First-principles data

## NbRh₄Al (space group F-43m)
r2SCAN meta-GGA results
bulk modulus B: 231 GPa